First-principles data

compound, symmetry, system, functional, theoretical band gap [eV]
AlIrO4, I4_1md, at 10 GPa, HSE06, 0.00